Zr5Sb3 (Pnma); r2SCAN; density of states at the Fermi level 0.58 per eV per atom
CoFe (P2_1/m); r2SCAN; density of states at the Fermi level 0.45 per eV per atom
Pt12Sc2Ge7 (P-6); r2SCAN; density of states at the Fermi level 0.26 per eV per atom
Ti2NiIr2AuAl2 (P-4m2); r2SCAN; density of states at the Fermi level 0.31 per eV per atom
Ti3Si (P4_2/n); r2SCAN; density of states at the Fermi level 0.69 per eV per atom
Sn7Ru3 (Im-3m); r2SCAN; density of states at the Fermi level 0.42 per eV per atom
Tl2AgU2Se6 (C2/m); r²SCAN+rVV10; density of states at the Fermi level 0.15 per eV per atom
Al7Ag5 (Pm); r2SCAN; density of states at the Fermi level 0.30 per eV per atom
Al8FeSc2 (P4/mmm); r2SCAN; density of states at the Fermi level 0.30 per eV per atom
Co2Mg3Sc4 (P2/m); r2SCAN; density of states at the Fermi level 0.74 per eV per atom
Na3BaYb2BiSb2 (Amm2); r²SCAN+rVV10; density of states at the Fermi level 0.26 per eV per atom
GaNbPd2 (P4/mmm); r2SCAN; density of states at the Fermi level 0.59 per eV per atom
YAgZn17 (R3m); r2SCAN; density of states at the Fermi level 0.25 per eV per atom
Co2CeAs2 (I4/mmm); r2SCAN; density of states at the Fermi level 0.62 per eV per atom
Ni3Co3V2 (Pmmm); r2SCAN; density of states at the Fermi level 0.58 per eV per atom
Lu3Ni2Ge3 (Cmcm); r2SCAN; density of states at the Fermi level 0.29 per eV per atom
AuPtPd4 (P4/mmm); r2SCAN; density of states at the Fermi level 1.10 per eV per atom
Ag4RbBr7 (Immm); r²SCAN+rVV10; density of states at the Fermi level 0.43 per eV per atom
Zn3Rh4Y (P4/mmm); r2SCAN; density of states at the Fermi level 0.45 per eV per atom
Ga4Ru3Ni (Pmmm); r2SCAN; density of states at the Fermi level 0.34 per eV per atom
Zr4FeCoP2 (Pm); r2SCAN; density of states at the Fermi level 0.54 per eV per atom
InMn8V3 (P3m1); r2SCAN; density of states at the Fermi level 0.76 per eV per atom
Ni4MgSi6 (I-42m); r2SCAN; density of states at the Fermi level 0.32 per eV per atom
Sn2Au4Sr3 (C2/m); r2SCAN; density of states at the Fermi level 0.47 per eV per atom